Sc2NiCu3 (R-3m) by r2SCAN meta-GGA -> magnetic moment 0.00 μB per atom
Co8 Mn1 (I4/mmm) by r2SCAN meta-GGA -> formation energy -0.01 eV per atom